{"formula": "Hf3FeIr2", "sg": "P4/mmm", "case": "-2.4% biaxial strain in the (001) plane", "xc": "DFT (LDA)", "remark": "doubtful", "density of states within about 0.2 eV of the Fermi level [states/eV per atom]": 0.841}
{"formula": "SrAg2GeS3Se", "sg": "P21", "xc": "DFT (r2SCAN)", "volume [Å³ per atom]": 23.4}
{"formula": "BaSrMgS2I2", "sg": "Cmcm", "xc": "DFT-PBEsol", "calculated band gap [eV]": 2.22}
{"formula": "Fe5Co2Ni", "sg": "R3m", "case": "+3.6% biaxial strain in the (0001) plane, other dimensions held", "xc": "DFT (r2SCAN)", "mean distance to the nearest neighbour [Å]": 2.438, "shortest distance from Ni to its first shell of neighbours [Å]": 2.462, "longest distance from Ni to its first shell of neighbours [Å]": 2.542}
{"formula": "BaPdRhGe2", "sg": "F222", "case": "F222 order", "xc": "DFT-PBEsol", "formation energy [eV per atom]": -0.70}
{"formula": "Ba2CdF6", "sg": "I4/mmm", "xc": "PET-MAD-S 1.6 (machine-learned potential)", "lowest optical phonon at the zone centre (negative if imaginary) [cm⁻¹]": -44.09}
{"formula": "YPd2Al", "sg": "P63/mmc", "xc": "DFT-PBEsol", "volume [Å³ per atom]": 18.3}
{"formula": "V2MoNi", "sg": "P4/mmm", "xc": "rSCAN", "remark": "doubtful: it includes the strain energy of another functional's geometry", "formation energy [eV per atom]": -0.07}
{"formula": "Nb2MoReSe8", "sg": "P3m1", "case": "-3% biaxial strain in the (0001) plane", "xc": "GFN1-xTB (tight binding)", "remark": "doubtful: it relaxed to a cell whose proportions differ from the given one's by over 8%", "density of states within about 0.4 eV of the Fermi level [states/eV per atom]": 0.768, "energy relative to the unstrained cell [meV/atom]": 11.57, "mean in-plane stress, positive in tension [GPa]": -3.336}
{"formula": "VMnFe4", "sg": "F-43m", "xc": "optB88-vdW", "remark": "doubtful: it includes the strain energy of another functional's geometry", "formation energy [eV per atom]": 0.02}
{"formula": "BeCd2SSe2", "sg": "Cm", "xc": "optB86b-vdW", "calculated band gap [eV]": 1.23}
{"formula": "CoPtPd2", "sg": "Pmm2", "xc": "EAM (force field)", "volume [Å³ per atom]": 13.8}
{"formula": "Co6N", "sg": "P-31m", "xc": "DFT-PBEsol", "spin polarisation near the Fermi level [%]": -49.40, "largest spin moment on one atom [μB]": 1.339}
{"formula": "Ni3AgSn2Sb", "sg": "Cm", "case": "+3% biaxial strain in the (100) plane", "xc": "HISS", "density of states within about 0.2 eV of the Fermi level [states/eV per atom]": 0.276, "energy relative to the unstrained cell [meV/atom]": 15.60, "mean in-plane stress, positive in tension [GPa]": 4.690}
{"formula": "FePt6Hg", "sg": "P4/mmm", "case": "on the lattice of FePt6Zn", "xc": "PBEsol+DMFT", "largest lasting moment of a d shell in the paramagnet [μB]": 2.738, "largest instantaneous moment of a d shell [μB]": 2.913}
{"formula": "NiAg2Mn2O6", "sg": "R3", "case": "at 2 GPa", "xc": "DFT (r2SCAN)", "mean electron effective mass [electron masses]": 1.18}
{"formula": "SrMn2Al9", "sg": "P6/mmm", "xc": "DFT (r2SCAN)", "calculated band gap [eV]": 0.00}
{"formula": "Au2GaGe2", "sg": "Cmc21", "case": "on the lattice of Au2GaSn2", "xc": "hybrid DFT (HSE06)", "density of states within about 0.2 eV of the Fermi level [states/eV per atom]": 0.234}
{"formula": "NbNi2", "sg": "I4/mmm", "xc": "WC", "density of states within about 0.2 eV of the Fermi level [states/eV per atom]": 0.589, "mean Fermi velocity [10⁵ m/s]": 3.424}
{"formula": "TiZrCN", "sg": "P4mm", "xc": "DFT (r2SCAN)", "remark": "doubtful: two programs disagree under PBEsol", "reflectance at 589 nm [%]": 33.28, "extinction coefficient at 589 nm": 1.712}
{"formula": "PbO2", "sg": "Pnma", "case": "+1.5% biaxial strain in the (010) plane", "xc": "r2SCAN+D3(BJ)", "calculated band gap [eV]": 0.00, "experimental value": "unstrained PbO2 (β, P42/mnm): optical gap = 1.7 eV"}
{"formula": "Pt2NiZn", "sg": "Pmmm", "case": "spins ferromagnetic", "xc": "r2SCAN-L", "volume [Å³ per atom]": 14.0}
{"formula": "Hf4Co2NiPt", "sg": "Pmm2", "xc": "DFT (r2SCAN)", "density of states within about 0.4 eV of the Fermi level [states/eV per atom]": 0.682}
{"formula": "SnGeS3", "sg": "P-31m", "xc": "hybrid DFT (HSE06)", "remark": "doubtful: it includes the strain energy of another functional's geometry", "formation energy [eV per atom]": -0.24}